Calculated properties

compound	space group	case	method	remark	result
atom of sulfur in place of silicon at the coincidence boundary between Si-terminated (111) NiSi2 and Ta-terminated (0001) TaN of the WC structure type	-	0.88 nm² of interface per solute atom, surface cell ratio 7:12, relative rotation 10.9°, residual TaN strain -1% / -1%	DFT (PBEsol)	the same calculation in r2SCAN missed its lab check; an idealized interface, with no sites tried inside the TaN; the conductor would break within itself first	solute-induced change in the work of separation per solute atom in the Rice-Wang model, solute on the NiSi2 side after fracture (negative = embrittling) -0.06 eV
extra rhodium atom in a bond-switched, ordinary-density glassy SiO2 model	-	total cell charge 0, mean over cells of the lowest-energy site	DD-PBE0 on r2SCAN geometries	not checked against measurements; the glass is a bond-switching model	solution energy relative to a free Rh atom -0.73 eV
gaseous SiMe3(NiPr2)	-	name: (diisopropylamino)trimethylsilane	binary-encounter-Bethe (BEB) theory on G0W0 levels//ωB97X-D3(BJ)	not checked against measurements	electron energy E_max at peak ionization cross section 71 eV
GaF3(01-12) with one added GaF3 unit	-	ligand transfer F* + Si(CH3)4 → CH3* + SiF(CH3)3, which hands CH3 to the added Ga atom (originally bonded to 6 F), 2.01 nm² cell	ωB97M-V//r2SCAN+rVV10	r2SCAN+rVV10 missed its lab check on barriers; a higher saddle may lie on the way; a surface atom is also pulled from its site; the barrier may be largely the molecule's release from another site; the product has a lower form; the saddle covers only part of the step; the saddle may be that of another motion	overall barrier including desorption (largest rise from any state to a later one) 1.41 eV
acetic acid adsorbed on InP(100)-(2×2), ending in P dimers with one H each	-	coverage 0.72 per nm², intact	r2SCAN+rVV10	-	q_ads (Bader, net) -0.07 e; ΔE_vac on adsorption -0.34 eV
α-cristobalite SiO2(101) with 4.9 single silanols per nm²	-	C atom (in C7H9O3Ru; bonded to H, 2 C and Ru; one of 2 alike) of the adsorbed product of the step O-Ru(EtCp)* + O3 → O-Ru(EtCpO3)* (earlier: Ru(EtCp)(dmpd) binds at O-H and loses dmpd as Hdmpd; dmpd = 2,4-dimethylpentadienyl), coverage 0.61 per nm²	r2SCAN ΔSCF on r2SCAN+rVV10 geometries	its lab check passed, but had no case like this; the product may have lower forms	C 1s binding energy (referenced to the vacuum level of the adsorbate-free surface, calibrated to one measured line) 290.19 eV
hydroxylated (-111) surface of monoclinic HfO2 with 2.3 terminal and 2.3 bridging OH groups per nm²	-	Si atom (bonded to C and 3 Cl, and to O of the surface) of intact adsorbed SiMeCl3, surface coverage 0.76 nm⁻²	r2SCAN ΔSCF on r2SCAN+rVV10 geometries	not checked against measurements; at best metastable, as a reacted form is lower	core-level Si 2p3/2 binding-energy shift (relative to Si bonded to C and 3 Cl in gaseous SiMeCl3) -1.01 eV; initial-state part of the Si 2p3/2 shift (relative to Si bonded to C and 3 Cl in gaseous SiMeCl3) 0.20 eV; final-state (screening) part of the Si 2p3/2 shift (relative to Si bonded to C and 3 Cl in gaseous SiMeCl3) -1.21 eV
Mo1 Si2	I4/mmm	interstitial F atom (F_i), other low-energy F position, 1 Si + 2 Mo coordination, distance to nearest ideal Si site 1.07 Å	r2SCAN meta-GGA	-	net Bader charge of fluorine -0.96 e; F Bader volume 7.8 Å³
amorphous InGaZnO4 with a surface OH density of 6.9 nm⁻²	-	band of the O-H stretch of OH bonded to In and Zr (mixed with the O-H stretch of OH bonded to Ga; one mode per cell) at the reacting site after the step O-ZrCl3* + H2O → O-ZrCl2(OH)* + HCl (earlier: ZrCl4 binds at O-H and loses Cl as HCl), A_cell = 1.2 nm²	r2SCAN+rVV10	such values missed their lab check in r2SCAN+rVV10; one small patch, and a learned potential made the glass; other bonds also changed, which the equation doesn't show; the product may have lower forms	harmonic wavenumber 3812 1/cm; Morse-corrected vibrational frequency 3625 1/cm; harmonic frequency with H replaced by D 2776 1/cm
W atom dissolved interstitially in amorphous Al3O3N	-	defect charge +3, ensemble average over cells	r2SCAN meta-GGA	not checked against measurements; a learned potential made the glass; an electronic state is unsure	effective migration barrier over 10 Å, measured from the lowest site 5.14 eV
glassy Al3O3N	-	reaction Al-N + HCl → Al-Cl + H-N of one molecule with one Al-N bond, one representative site: d(Al–N) = 1.89 Å, attacked Al neighbors 2 O + 2 N, leaving N neighbors 4 Al, ∠Al–N–Al = 95°, 105°, 127° from this bond	PBE0-D3(BJ) on r2SCAN+rVV10 geometries	a learned potential made the glass; the molecule falls apart with no barrier	computed supercell band gap at Γ in the product state 5.58 eV
unpassivated germanium (100) in the p(2×2) tilted-dimer structure	-	I atom (bonded to Ge of the surface; one of 2 alike) of reacted SiI4 (split into I2Si (on Ge) and 2 × I (on Ge)), surface coverage 0.78 nm⁻²	PBEsol ΔSCF on r2SCAN+rVV10 geometries	its lab check passed, but had no case like this; other products may be lower	I 3d5/2 binding energy (referenced to the vacuum level of the adsorbate-free surface, calibrated to one measured line) 623.88 eV
gaseous NbMe2	-	name: dimethylniobium	binary-encounter-Bethe (BEB) theory on G0W0 levels//ωB97X-D3(BJ)	not checked against measurements	maximum of the total ionization cross section σ_ion(E) for electron collisions 14.0 Å²; electron energy E_max at peak ionization cross section 63 eV
the aqueous cleavage of the Al-O bond of AlCl2(H2O)-OAl(OH)2(H2O) (a cluster model of Al2O3) by HF2⁻	-	3 further explicit waters, etchant at 1 mol/L, a path on which the metal first binds the new group	r2SCAN-D4/SMD//B3LYP-D4	this method missed its lab check; the metal has fewer neighbors than in many solids, so may react far more easily than its film; the metal may hold too few waters; ωB97M-V's barriers on metals are below measured ones; forms with a further bridge, which can be much lower, were left out	effective activation Gibbs energy at 25 °C (maximum rise above the lowest preceding minimum, reactants included) 31.5 kJ mol⁻¹; log10 of the per-bond transition state theory rate in s⁻¹ at 25 °C in 1 M etchant 7.3
monoclinic ZrO2	-	Al-Cl pair (Al_Zr–Cl_O), charge +1, spin 1/2, on the O site with 3 Zr at a mean 2.09 Å, about C1 symmetry, nucleus: O with 1 Al at 1.97 Å and 3 Zr at 2.18 to 2.60 Å, 2.65 Å from the atom with the most spin	PBEsol on HSE06 geometries	this charge is never the stable one	a_iso(¹⁷O) -6.82 MHz; anisotropic ¹⁷O hyperfine coupling constant b (A∥ = a + 2b) -10.5 MHz; integrated spin magnetization in the atom's Voronoi volume 0.067 electrons
the reaction Cu(dmap)2* → Cu(dmap)* + dmap* on Al-terminated θ-CuAl2(001) precovered with 2.7 C2H5 per nm²	-	1.83 nm² cell, dmap: 1-dimethylamino-2-propoxide	rev-vdW-DF2	this method missed its lab check on clean surfaces' barriers; the saddle has no imaginary mode on a rigid slab; the surface itself rearranges; the clean surface's value is doubtful	transition-state energy relative to that on the clean surface, both referenced to the gas phase -0.05 eV